First-principles data

formula & space group & case & theory & result \\
\hline
MnNi$_{5}$ & C2/m & start: PBEsol & G0W0@PBEsol & lifetime of electrons at 2 eV by G0W0 from PBEsol 3.7 fs; inelastic mean free path of electrons at 2 eV by G0W0 from PBEsol 1.6 nm; lifetime of holes at 2 eV by G0W0 from PBEsol 1.5 fs; inelastic mean free path of holes at 2 eV by G0W0 from PBEsol 0.3 nm; inelastic mean free path of electrons at 5 eV by G0W0 from PBEsol 1.5 nm; ratio of majority to minority electrons' paths at 2 eV by G0W0 from PBEsol 12.3 \\
Fe$_{4}$Ir & I4/m & - & G0W0@PBEsol & lifetime of electrons at 2 eV by G0W0 from PBEsol 3.1 fs; inelastic mean free path of electrons at 2 eV by G0W0 from PBEsol 1.1 nm; inelastic mean free path of electrons at 5 eV by G0W0 from PBEsol 1.0 nm; lifetime of holes at 2 eV by G0W0 from PBEsol 3.7 fs; inelastic mean free path of holes at 2 eV by G0W0 from PBEsol 0.8 nm; ratio of majority to minority electrons' paths at 2 eV by G0W0 from PBEsol 12.4 \\
Sr4MgIn3 & R-3m & start: PBEsol & G0W0@PBEsol & lifetime of electrons at 2 eV by G0W0 from PBEsol 5.0 fs; inelastic mean free path of electrons at 2 eV by G0W0 from PBEsol 1.5 nm; lifetime of holes at 2 eV by G0W0 from PBEsol 2.4 fs; inelastic mean free path of holes at 2 eV by G0W0 from PBEsol 1.3 nm; inelastic mean free path of electrons at 5 eV by G0W0 from PBEsol 0.6 nm \\
FeBe3 & Pm-3m & - & G0W0@PBEsol & lifetime of electrons at 2 eV by G0W0 from PBEsol 3.7 fs; inelastic mean free path of electrons at 2 eV by G0W0 from PBEsol 3.1 nm; inelastic mean free path of electrons at 5 eV by G0W0 from PBEsol 1.3 nm; lifetime of holes at 2 eV by G0W0 from PBEsol 5.9 fs; inelastic mean free path of holes at 2 eV by G0W0 from PBEsol 1.5 nm; ratio of majority to minority electrons' paths at 2 eV by G0W0 from PBEsol 2.4 \\
Mn$_{3}$GeC & I4/mcm & - & G0W0@PBEsol & lifetime of electrons at 2 eV by G0W0 from PBEsol 3.1 fs; inelastic mean free path of electrons at 2 eV by G0W0 from PBEsol 0.7 nm; inelastic mean free path of electrons at 5 eV by G0W0 from PBEsol 0.4 nm; lifetime of holes at 2 eV by G0W0 from PBEsol 3.0 fs; inelastic mean free path of holes at 2 eV by G0W0 from PBEsol 0.5 nm; ratio of majority to minority electrons' paths at 2 eV by G0W0 from PBEsol 0.88 \\
Co$_{23}$B$_{6}$ & Fm$\bar{3}$m & - & G0W0@PBEsol & lifetime of electrons at 2 eV by G0W0 from PBEsol 2.9 fs; inelastic mean free path of electrons at 2 eV by G0W0 from PBEsol 0.9 nm; inelastic mean free path of electrons at 5 eV by G0W0 from PBEsol 0.6 nm; lifetime of holes at 2 eV by G0W0 from PBEsol 2.1 fs; inelastic mean free path of holes at 2 eV by G0W0 from PBEsol 0.2 nm; ratio of majority to minority electrons' paths at 2 eV by G0W0 from PBEsol 5.6 \\
BaPd2Ge & Pmmn & start: PBEsol & G0W0@PBEsol & lifetime of electrons at 2 eV by G0W0 from PBEsol 4.6 fs; inelastic mean free path of electrons at 2 eV by G0W0 from PBEsol 2.4 nm; lifetime of holes at 2 eV by G0W0 from PBEsol 10.3 fs; inelastic mean free path of holes at 2 eV by G0W0 from PBEsol 1.6 nm; inelastic mean free path of electrons at 5 eV by G0W0 from PBEsol 0.7 nm \\
Y5As4Te & Immm & start: PBEsol & G0W0@PBEsol & lifetime of electrons at 2 eV by G0W0 from PBEsol 8.5 fs; inelastic mean free path of electrons at 2 eV by G0W0 from PBEsol 4.3 nm; lifetime of holes at 2 eV by G0W0 from PBEsol 17.2 fs; inelastic mean free path of holes at 2 eV by G0W0 from PBEsol 5.1 nm; inelastic mean free path of electrons at 5 eV by G0W0 from PBEsol 1.2 nm \\
Ag4SbSe5 & I4/m & start: PBEsol & G0W0@PBEsol & lifetime of electrons at 2 eV by G0W0 from PBEsol 14.1 fs; inelastic mean free path of electrons at 2 eV by G0W0 from PBEsol 9.0 nm; lifetime of holes at 2 eV by G0W0 from PBEsol 3.3 fs; inelastic mean free path of holes at 2 eV by G0W0 from PBEsol 1.4 nm; inelastic mean free path of electrons at 5 eV by G0W0 from PBEsol 1.4 nm \\
Pd$_{6}$Au$_{3}$In & P2$_{1}$/m & start: PBEsol & G0W0@PBEsol & lifetime of electrons at 2 eV by G0W0 from PBEsol 9.0 fs; inelastic mean free path of electrons at 2 eV by G0W0 from PBEsol 8.2 nm; lifetime of holes at 2 eV by G0W0 from PBEsol 2.3 fs; inelastic mean free path of holes at 2 eV by G0W0 from PBEsol 0.4 nm; inelastic mean free path of electrons at 5 eV by G0W0 from PBEsol 1.85 nm \\
Rh3Pd2 & R-3m & start: PBEsol & G0W0@PBEsol & lifetime of electrons at 2 eV by G0W0 from PBEsol 3.8 fs; inelastic mean free path of electrons at 2 eV by G0W0 from PBEsol 5.1 nm; lifetime of holes at 2 eV by G0W0 from PBEsol 2.3 fs; inelastic mean free path of holes at 2 eV by G0W0 from PBEsol 1.0 nm; inelastic mean free path of electrons at 5 eV by G0W0 from PBEsol 2.5 nm \\
V$_{5}$Al$_{2}$C$_{3}$ & R$\bar{3}$m & start: PBEsol & G0W0@PBEsol & lifetime of electrons at 2 eV by G0W0 from PBEsol 3.4 fs; inelastic mean free path of electrons at 2 eV by G0W0 from PBEsol 0.7 nm; lifetime of holes at 2 eV by G0W0 from PBEsol 5.7 fs; inelastic mean free path of holes at 2 eV by G0W0 from PBEsol 1.4 nm; inelastic mean free path of electrons at 5 eV by G0W0 from PBEsol 0.4 nm \\
ScTi$_{4}$N$_{4}$ & I4/m & start: PBEsol & G0W0@PBEsol & lifetime of electrons at 2 eV by G0W0 from PBEsol 4.6 fs; inelastic mean free path of electrons at 2 eV by G0W0 from PBEsol 0.82 nm; lifetime of holes at 2 eV by G0W0 from PBEsol 4.4 fs; inelastic mean free path of holes at 2 eV by G0W0 from PBEsol 1.2 nm; inelastic mean free path of electrons at 5 eV by G0W0 from PBEsol 0.3 nm \\
Pd2SbTe & P-6m2 & start: PBEsol & G0W0@PBEsol & lifetime of electrons at 2 eV by G0W0 from PBEsol 5.9 fs; inelastic mean free path of electrons at 2 eV by G0W0 from PBEsol 3.9 nm; lifetime of holes at 2 eV by G0W0 from PBEsol 8.4 fs; inelastic mean free path of holes at 2 eV by G0W0 from PBEsol 2.6 nm; inelastic mean free path of electrons at 5 eV by G0W0 from PBEsol 2.0 nm \\
Pd2AsTe & P-6m2 & start: PBEsol & G0W0@PBEsol & lifetime of electrons at 2 eV by G0W0 from PBEsol 4.9 fs; inelastic mean free path of electrons at 2 eV by G0W0 from PBEsol 2.8 nm; lifetime of holes at 2 eV by G0W0 from PBEsol 7.8 fs; inelastic mean free path of holes at 2 eV by G0W0 from PBEsol 2.1 nm; inelastic mean free path of electrons at 5 eV by G0W0 from PBEsol 2.1 nm \\
TcFe$_{6}$Ge & Cmmm & - & G0W0@PBEsol & lifetime of electrons at 2 eV by G0W0 from PBEsol 3.1 fs; inelastic mean free path of electrons at 2 eV by G0W0 from PBEsol 0.6 nm; inelastic mean free path of electrons at 5 eV by G0W0 from PBEsol 0.6 nm; lifetime of holes at 2 eV by G0W0 from PBEsol 3.2 fs; inelastic mean free path of holes at 2 eV by G0W0 from PBEsol 0.3 nm; ratio of majority to minority electrons' paths at 2 eV by G0W0 from PBEsol 6.2 \\
TiV$_{3}$ & Cmmm & start: PBEsol & G0W0@PBEsol & lifetime of electrons at 2 eV by G0W0 from PBEsol 5.0 fs; inelastic mean free path of electrons at 2 eV by G0W0 from PBEsol 1.5 nm; lifetime of holes at 2 eV by G0W0 from PBEsol 2.3 fs; inelastic mean free path of holes at 2 eV by G0W0 from PBEsol 0.7 nm; inelastic mean free path of electrons at 5 eV by G0W0 from PBEsol 0.6 nm \\
RaRhP & P213 & start: PBEsol & G0W0@PBEsol & lifetime of electrons at 2 eV by G0W0 from PBEsol 9.0 fs; inelastic mean free path of electrons at 2 eV by G0W0 from PBEsol 1.9 nm; lifetime of holes at 2 eV by G0W0 from PBEsol 4.4 fs; inelastic mean free path of holes at 2 eV by G0W0 from PBEsol 0.4 nm; inelastic mean free path of electrons at 5 eV by G0W0 from PBEsol 0.6 nm \\
MgZr$_{4}$N$_{5}$ & I4/m & start: PBEsol & G0W0@PBEsol & lifetime of electrons at 2 eV by G0W0 from PBEsol 7.3 fs; inelastic mean free path of electrons at 2 eV by G0W0 from PBEsol 4.4 nm; lifetime of holes at 2 eV by G0W0 from PBEsol 9.4 fs; inelastic mean free path of holes at 2 eV by G0W0 from PBEsol 6.23 nm; inelastic mean free path of electrons at 5 eV by G0W0 from PBEsol 1.2 nm \\
Ti$_{5}$Re$_{4}$Al & P4/mmm & start: PBEsol & G0W0@PBEsol & lifetime of electrons at 2 eV by G0W0 from PBEsol 11.5 fs; inelastic mean free path of electrons at 2 eV by G0W0 from PBEsol 2.6 nm; lifetime of holes at 2 eV by G0W0 from PBEsol 4.1 fs; inelastic mean free path of holes at 2 eV by G0W0 from PBEsol 0.9 nm; inelastic mean free path of electrons at 5 eV by G0W0 from PBEsol 0.62 nm \\
Pd4Pt4Sn & I4/mmm & start: PBEsol & G0W0@PBEsol & lifetime of electrons at 2 eV by G0W0 from PBEsol 6.3 fs; inelastic mean free path of electrons at 2 eV by G0W0 from PBEsol 5.4 nm; lifetime of holes at 2 eV by G0W0 from PBEsol 2.4 fs; inelastic mean free path of holes at 2 eV by G0W0 from PBEsol 0.6 nm; inelastic mean free path of electrons at 5 eV by G0W0 from PBEsol 1.84 nm \\
Fe$_{2}$CoB$_{2}$ & P4/mbm & - & G0W0@PBEsol & lifetime of electrons at 2 eV by G0W0 from PBEsol 2.6 fs; inelastic mean free path of electrons at 2 eV by G0W0 from PBEsol 1.1 nm; inelastic mean free path of electrons at 5 eV by G0W0 from PBEsol 0.7 nm; lifetime of holes at 2 eV by G0W0 from PBEsol 2.7 fs; inelastic mean free path of holes at 2 eV by G0W0 from PBEsol 0.5 nm; ratio of majority to minority electrons' paths at 2 eV by G0W0 from PBEsol 5.7 \\
SrCu$_{4}$As$_{2}$ & R$\bar{3}$m & start: PBEsol & G0W0@PBEsol & lifetime of electrons at 2 eV by G0W0 from PBEsol 9.9 fs; inelastic mean free path of electrons at 2 eV by G0W0 from PBEsol 6.0 nm; lifetime of holes at 2 eV by G0W0 from PBEsol 10.0 fs; inelastic mean free path of holes at 2 eV by G0W0 from PBEsol 2.0 nm; inelastic mean free path of electrons at 5 eV by G0W0 from PBEsol 1.7 nm \\
Ni$_{3}$Zn & I4/mmm & - & G0W0@PBEsol & lifetime of electrons at 2 eV by G0W0 from PBEsol 4.9 fs; inelastic mean free path of electrons at 2 eV by G0W0 from PBEsol 5.5 nm; inelastic mean free path of electrons at 5 eV by G0W0 from PBEsol 1.5 nm; lifetime of holes at 2 eV by G0W0 from PBEsol 1.4 fs; inelastic mean free path of holes at 2 eV by G0W0 from PBEsol 0.2 nm; ratio of majority to minority electrons' paths at 2 eV by G0W0 from PBEsol 2.24 \\